Crystal; System; Method; Remark; Result
(101)-oriented alpha-cristobalite SiO₂ with 4.9 Q3 Si-OH surface sites per nm²; band of the umbrella of CH3 bonded to Ga (2 modes per cell) at the reacting site after the step Hf-O-H* + GaMe3 → Hf-O-GaMe2* + CH4 (earlier: HfCl4 binds at O-H and loses Cl as HCl, then H2O replaces the grafted group's Cl with OH, releasing HCl (three times)), 1.6 nm² per periodic cell; PBEsol; "such values missed their lab check in r2SCAN+rVV10; the product may have lower forms"; harmonic band position averaged over modes with intensities as weights 1171 1/cm
amorphous Si₃N₄ with 4.3 NH₂/nm² and 4.3 NH/nm²; "band of the bend of NH bonded to two Si (the lower in wavenumber of 2 such; one mode per cell) at the reacting site before the step N-H* + Hf(NMe2)4 → N-Hf(NMe2)3* + HNMe2, 1.2 nm² per periodic cell"; PBEsol; "such values missed their lab check in r2SCAN+rVV10; one small patch, and a learned potential made the glass"; band position (harmonic approximation) 1047 1/cm